Calculated properties

We ran r²SCAN+rVV10 on Na3Pm2Se6Tm (space group C2/m) (remark: 4f levels left out) and found that its convex hull distance ΔE_hull is 4 meV atom⁻¹ and its ρ_calc is 5.38 g/cm^3.